{"compound": "triclinic C32H26O2", "space_group": "P-1", "method": "r2SCAN+rVV10", "hole effective mass along a direction 18° from [1−11] [m₀]": 2.7, "hole effective mass along a direction 17° from [111] [m₀]": 8.4, "hole effective mass along a direction 7° from [10−1] [m₀]": 30}
{"compound": "monoclinic Rb2VS3", "space_group": "C2/m", "method": "r2SCAN+rVV10", "hole effective mass along b [m₀]": 1.4, "hole mass parallel to the c-axis [m₀]": 28}
{"compound": "monoclinic Rb2RaCd2O4", "space_group": "C2/m", "method": "DFT-r2SCAN", "hole effective mass along b [m₀]": 2.3, "effective mass of holes at 11° to the c-axis [m₀]": 4.2, "hole effective mass at 11° from the a* axis [m₀]": 7.2}
{"compound": "triclinic C10H4Br4N2", "space_group": "P-1", "method": "r2SCAN+rVV10", "hole effective mass along a direction 26° from [011] [m₀]": 2.5, "hole effective mass at 9° from the a* axis [m₀]": 3.0, "hole effective mass along a direction 7° from [01−1] [m₀]": 6.5}
{"compound": "monoclinic K2ReO4", "space_group": "C2/m", "method": "DFT-r2SCAN", "hole mass 14° off the a-axis [m₀]": 6.6, "hole effective mass along b [m₀]": 12, "effective mass of holes at 14° to the ab-plane normal [m₀]": 14}
{"compound": "tetragonal Cs3LaI6", "space_group": "P4_2/m", "method": "r2SCAN+rVV10", "mh (∥ ab) [m₀]": 9.7, "hole mass parallel to the c-axis [m₀]": 11}
{"compound": "C28H22CuN8O6", "space_group": "P-1", "method": "r2SCAN+rVV10", "hole effective mass along a direction 23° from [11−1] [m₀]": 16}
{"compound": "trigonal NaLi2Ba3H9", "space_group": "P-3m1", "method": "DFT-r2SCAN", "mh (∥ ab) [m₀]": 0.51, "hole mass parallel to the c-axis [m₀]": 0.52}
{"compound": "monoclinic K6U5O15(AsO4)2", "space_group": "P2_1/c", "method": "DFT-r2SCAN", "effective hole mass mh along the reciprocal axis a* [m₀]": 3.3, "hole mass parallel to the c-axis [m₀]": 4.5}
{"compound": "triclinic C13H8BrClFNO", "space_group": "P-1", "method": "r2SCAN+rVV10", "hole effective mass along a direction 13° from [1−11] [m₀]": 2.7, "effective hole mass mh parallel to [1−1−1] [m₀]": 11, "hole effective mass along a direction 21° from [11−1] [m₀]": 21}
{"compound": "MgMnGeO4", "space_group": "Pnma", "method": "r2SCAN+U", "hole effective mass along b [m₀]": 12, "hole mass parallel to the c-axis [m₀]": 28}
{"compound": "tetragonal Y2Be2GeO7", "space_group": "P-42_1m", "method": "DFT-r2SCAN", "mh (∥ ab) [m₀]": 4.5, "hole mass parallel to the c-axis [m₀]": 9.4}
{"compound": "triclinic MgNi2O4", "space_group": "P-1", "method": "r2SCAN+U", "hole mass 15° off the a-axis [m₀]": 1.6, "hole effective mass along a direction 18° from [1−11] [m₀]": 3.0, "hole effective mass along a direction 10° from [011] [m₀]": 11}
{"compound": "Ag5PSe4Cl2", "space_group": "Amm2", "method": "DFT-r2SCAN", "hole effective mass along b [m₀]": 0.63, "hole mass parallel to the c-axis [m₀]": 0.94, "mh* (∥ a) [m₀]": 6.2}
{"compound": "tetragonal Rb3PaSe8", "space_group": "I-42m", "method": "r2SCAN+rVV10", "mh (∥ ab) [m₀]": 1.4, "hole mass parallel to the c-axis [m₀]": 1.1}
{"compound": "AgH3F6", "space_group": "P-1", "method": "r2SCAN+rVV10", "hole effective mass along a direction 5° from [1−10] [m₀]": 2.4, "hole effective mass along a direction 3° from [110] [m₀]": 4.1}